α-cristobalite SiO2(101) with 4.9 single silanols per nm², etch step (*O)Si(CH3)3 + HCl(g) → *OH + SiCl(CH3)3(g) (HCl breaking the last Si-O back bond), 1.63 nm² cell
functional: r2SCAN+rVV10
E_HOMO − E_vac of the slab before reaction: -7.30 eV
pre-reaction lowest unoccupied energy level of the slab with respect to vacuum: -1.37 eV
dipole change Δμ per cell along the outward surface normal (TS minus starting surface): -0.05 e Å